{"compound": "NbPd2Pt", "space_group": "I4/mmm", "method": "RPA@r2SCAN", "energy of mixing from NbPd3 and NbPt3 in the I4/mmm structure [meV/atom]": -1.905}